FeRh2S4 (I41/amd) | PBEsol+DMFT | largest lasting magnetic moment of any d shell in the paramagnetic regime: 0.598 Bohr magnetons | maximum instantaneous local moment of a d shell: 1.915 Bohr magnetons
HfPd2Cu (P4/mmm), (110) surface, 4.7 Å film | r²SCAN | surface energy: 1.5 J/m^2
Ti2Rh3Cu (P-3m1), neutral Ti-on-Cu antisite defect, supercell of 36 atoms | r²SCAN | electronic density of states near the Fermi level (within about 0.4 eV): 0.663 states/eV per atom
In4AlSb5 (I-4), neutral In self-interstitial, supercell of 40 atoms | r²SCAN | maximum host-atom displacement: 0.236 Å
ZrTiWTe6 (P312) | r2SCAN+rVV10 (remark: doubtful: the cell and its end members may not have kept one structure) | energy of mixing ΔE_mix (reference states: ZrTi2Te6 and ZrW2Te6, both in space group P-31m): 14.93 meV atom⁻¹
RuRh4Al5 (P4/mmm), substitutional Pd on the Ru site, substituted fraction x = 1/4 | r²SCAN | electronic density of states near the Fermi level (within about 0.4 eV): 0.215 states/eV per atom
Ni3Au2CuSn6 (P-31m) | N12 | electronic density of states near the Fermi level (within about 0.4 eV): 0.438 states/eV per atom
Rh6Zn5B (Immm), (001) facet, film thickness 18.4 Å | AM05 | electronic density of states near the Fermi level (within about 0.2 eV): 0.669 states/eV per atom
CdZn4Te5 (Cm) | HSE06 | shortest nearest-neighbor distance: 2.654 Å
At2BrCl5 (Cm) | HSE06+D3(BJ) (remark: doubtful: it relaxed to a cell whose proportions differ from the given one's by over 8%) | heat of formation: -0.5 eV/atom
LiSnBr3 (P21/m) | PET-OMat-S (machine-learned potential) | volume: 34 Å3/atom
Ti6CrIr5 (Cmmm) | HSE06 | volume: 14 Å3/atom